Simulation summary

Formula  Case  Theory  Remark  ¹⁷O quadrupolar coupling constant C_Q [MHz]
amorphous InGaZnO4 of low density (5.53 g/cm³)  O atom (bonded to 1 In, 1 Ga and 1 Zn at 1.82 to 2.10 Å), defect-free, quenched sample 6  r2SCAN with semicore states  such values missed their lab check; a learned potential made the glass  5.26